PET-MAD-S 1.6+D3(BJ) (machine-learned potential) gives Au2 Ba1 F12 (P-4m2) a formation energy per atom of -1.7 eV per atom.

DFT (r2SCAN) gives C6 Ge1 Si5 (P-4m2) a mass per unit volume of 3.729 g/cm3, a mean nearest-neighbor separation of 1.895 Å, a lattice parameter along the a axis of 3.105 Å, a c lattice constant of 13.17 Å and a mean bond length between the Ge site and its 4 nearest neighbours of 1.955 Å.

DFT-PBEsol gives Au1 Bi3 Co1 Cu1 (P-3m1) (pressure: 6 GPa) a mean atomic volume of 20 A^3/atom.

r²SCAN+D3(BJ) gives Al1 K1 Te2 (Cccm) (remark: doubtful: it includes the strain energy of another functional's geometry) a formation energy per atom of -0.9 eV per atom.

DFT (r2SCAN) gives C5 Ti2 W1 Zr2 (R-3m) (pressure: 16 GPa) a lattice parameter along the a axis of 3.115 Å, a c lattice constant of 76.40 Å, a mass per unit volume of 8.101 g/cm3, a mean nearest-neighbor separation of 2.180 Å, a minimum first-shell coordination distance d_min of W of 2.160 Å and a largest W–ligand distance in the first coordination shell of 2.168 Å.

DFT (r2SCAN) gives ordered Sn0.75Si0.25 (Imm2) a mean atomic volume of 31 A^3/atom.

MS0 gives Rb3Na3Cd6AsP5 (P31m) a me* of 0.06 m0.

PBEsol+SOC gives Al1 In2 Ni1 O6 (R3) a magnetic moment of 0.1 μB per atom.

DFT (LDA) gives Fe2 Hf1 In1 (P4/mmm) an average DOS within approximately ±0.2 eV of the Fermi level of 1.125 states/eV per atom, a mean carrier speed at the Fermi energy of 1.712 10⁵ m/s, a spin polarization around the Fermi energy of -70.34 %, a Hill shear modulus of 85.37 GPa, a polycrystalline Young's modulus (Hill) of 222.5 GPa and an elastic stiffness constant C11 of 298.0 GPa.

DFT (r2SCAN) predicts that 2H-ScCuO2 (+0.75% [0001] uniaxial strain) has an E(ε) − E(0) of 0.677 meV/atom and a uniaxial stress (tension positive) of 2.408 GPa.

PET-OMat-S+D3(BJ) (machine-learned potential) predicts that I1 Se2 (C2/m) has a mean atomic volume of 30 A^3/atom.

DFT-PBEsol gives Ir1 La4 O7 (C2/m) (pressure: 4 GPa) an average DOS within approximately ±0.4 eV of the Fermi level of 0.226 states/eV per atom.

WC gives Co1 Pt3 Si4 Sr2 (P-4m2) a formation energy per atom of -0.9 eV per atom.

DFT-PBEsol predicts that Cu1 Eu1 (P63/mmc) (remark: without LO-TO splitting) has a highest-frequency Γ mode without LO–TO splitting of 218 cm^-1.

SevenNet-0 (machine-learned potential) gives Co2 Mg3 Y4 (P2/m) (remark: without LO-TO splitting) a highest-frequency Γ mode without LO–TO splitting of 216 cm^-1.

HSE12 predicts that Ge2 Sr1 Te3 (P-3m1) has a calculated band gap of 1.7 eV.

PBEsol+DMFT gives Ir5 Mn1 (Cmmm) a calculated band gap of 0.0 eV.

hybrid DFT (HSE06) predicts that Cd1 K4 Sn2 Zn1 (C2/m) has a calculated lowest direct band-gap energy E_dir of 0.835 eV.

DFT (LDA) predicts that Al2 Ir1 Mn2 Pt1 Rh2 (I-4) has a magnetic moment of 1.1 μB per atom.

DFT-PBEsol predicts that PbSrBiSbO6 (F-43m) has a me* of 0.32 m0.

MACE-MPA-0 (machine-learned potential) gives HgAl4P4Te (R3m) an elastic stiffness constant C44 of 12.76 GPa, a νH of 0.372, a polycrystalline longitudinal elastic wave velocity vl of 5.207 km/s, a transverse wave speed cT in a polycrystalline solid of 2.351 km/s and a Debye temperature from elastic constants of 277.6 K.

PBEsol+D3(BJ) predicts that GaBP2 (P-4m2) has a lowest zone-centre optic mode frequency (negative when imaginary) of 150.9 cm^-1.

DFT-PBEsol predicts that As1 Bi2 Ga3 (P4/mmm) (remark: without LO-TO splitting) has a highest-frequency Γ mode without LO–TO splitting of 128 cm^-1.

MVS gives Fe1 Mn1 Pt1 Ti1 (Pmmm) (-2.4% [001] uniaxial strain) (remark: doubtful) a magnetic moment of 1.2 μB per atom.

PET-MAD-S 1.6 (machine-learned potential) predicts that C1 Ge5 Pb1 Si4 Sn1 (R3) (+2.4% equibiaxial strain in (0001), other strain components zero) has an E(ε) − E(0) of 12.46 meV/atom and a half-trace of the in-plane stress tensor (compression negative) of 3.677 GPa.

DFT (r2SCAN) gives Al2 Dy6 O1 (Fm-3m) a formation energy per atom of -0.9 eV per atom.

PET-OMat-S (machine-learned potential) gives Al5 Ir1 Nb2 (C2/m) a lowest zone-centre optic mode frequency (negative when imaginary) of -78.07 cm^-1.

TM gives C3H9ClSn (P21/m) (pressure: 1 GPa) (remark: doubtful) a hole effective mass mh* harmonically averaged over directions of 2.852 m0.

PET-OMat-S (machine-learned potential) predicts that Au5 Mg1 Sn1 (P4/mmm) has a lowest zone-centre optic mode frequency (negative when imaginary) of 42.78 cm^-1.

DFT-PBEsol predicts that Ag2 Co2 In3 Sb3 (P3m1) (remark: without LO-TO splitting) has a highest-frequency Γ mode without LO–TO splitting of 211 cm^-1.

r²SCAN+D3(BJ) gives Cl2 Ge1 Sc2 (R-3m) a mass per unit volume of 3.484 g/cm3, a mean nearest-neighbor separation of 2.651 Å, a lattice parameter along the a axis of 3.767 Å, a c lattice constant of 27.16 Å and a mean bond length between the Sc site and its 6 nearest neighbours of 2.659 Å.

DFT (LDA) predicts that Co5 Cr1 (P-62m) (remark: doubtful) has a magnetic moment of 0.6 μB per atom.